HSE06 hybrid DFT gives a C atom occupying a Se lattice site (C_Se) in Zn4SeS3 (space group P-43m) (ordered alloy) a d_min(C–Zn), q = 0 of 2.09 angstrom, a C off-site displacement, q = 0 of 0.01 angstrom, a d_min(C–Zn), q = -1 of 2.00 angstrom and a C off-site displacement, q = -1 of 0.02 angstrom.